Simulation summary

A (331)-oriented surface of CaF2-type PtGa2 was studied in DFT-r2SCAN, where its surface energy γ equals 1.11 J m-2.
The (20-3) surface of Hf3C2O [C2/m] was studied in DFT-PBEsol, where its surface energy γ equals 2.05 J m-2.
Within DFT-r2SCAN, a (110)-oriented surface of Ra4OF6 [#137] (remark: may be polar) is found to have a surface energy γ of 1.04 J m-2.
A (32-2)-oriented surface of Ti4V3 [#11] was studied in DFT-r2SCAN, where its surface energy γ equals 1.99 J m-2.
Within DFT-r2SCAN, a (110)-oriented surface of orthorhombic Nd2TiO5 is found to have a surface energy γ of 0.95 J m-2.
A (101)-oriented surface of K2BaSnTe4 [#121] was studied in DFT-r2SCAN, where its surface energy γ equals 0.31 J m-2.
Within r²SCAN+U, a (110)-oriented surface of Sr2CrTaO6 [#225] is found to have a surface energy γ of 1.64 J m-2.
A (010)-oriented surface of columbite calcium metaniobate was studied in DFT-r2SCAN, where its surface energy γ equals 0.92 J m-2.
The (0001) surface of Bi2GeTe4 [R-3m] was studied in r²SCAN+D4, where its surface energy γ equals 0.12 J m-2.
Within DFT-r2SCAN, a (001)-oriented surface of AlTa3O9 [#26] is found to have a surface energy γ of 0.82 J m-2.
A (010)-oriented surface of SrTi4O9 [#59] was studied in DFT-r2SCAN, where its surface energy γ equals 0.81 J m-2.
Within DFT-r2SCAN, a (311)-oriented surface of C54 titanium disilicide is found to have a surface energy γ of 1.82 J m-2.